First-principles data

Task: estimate the LC-ωPBE-D3(BJ)/SMD//B3LYP-D4 result for breaking of the Si–O bond in the SiO2 model compound SiF3-OSi(OH)3 by the HO2⁻ ion (its O–O bond remaining unbroken) under aqueous conditions (with 3 extra explicit water molecules and 1 M etchant, via an associative route other than the lowest route identified) (remark: this method missed its lab check; the vibrations don't confirm a saddle).
Answer: largest free energy barrier at 25 °C measured from the reactants or any preceding minimum 42.9 kJ/mol

Task: estimate the PBE0-D3(BJ)/SMD//B3LYP-D4 result for the Ge–O bond-breaking reaction Ge(OH)F2-OSiH3 + F⁻ in water (SiGe oxide cluster model) (microsolvated by 3 extra waters, 1 mol/L etchant, associative route) (remark: this method missed its lab check).
Answer: largest free energy barrier at 25 °C measured from the reactants or any preceding minimum 39.2 kJ/mol and log10(k_Eyring/s⁻¹) per bond at 25 °C with 1 mol/L etchant 5.9

Task: estimate the ωB97M-V/SMD//B3LYP-D4 result for Si–O bond cleavage in Si(OH)3-OSi(OH)3 (a cluster model of SiO2) by H3PO4 in aqueous solution (1 further explicit water, etchant at 1 mol/L, a second alternative to the lowest path found, associative path) (remark: this method missed its lab check).
Answer: largest free energy barrier at 25 °C measured from the reactants or any preceding minimum 80.8 kJ/mol

Task: estimate the r²SCAN-D4/SMD//B3LYP-D4 result for the oxidation of the Si–Ge bond in SiGe (modeled as a Si(OH)3-GeH3 cluster) by H2O2 together with F⁻ in aqueous solution (microsolvated by 3 additional waters, 1 M etchant with its components preassociated, oxidation via a stepwise route) (remark: this method missed its lab check; ωB97M-V's barriers for Ge and SiGe are far above those from measured etch rates).
Answer: largest free energy barrier at 25 °C measured from the reactants or any preceding minimum 33.1 kJ/mol and log₁₀(k_TST/s⁻¹) per bond (25 °C, [preassociated etchant] = 1 M) 7.0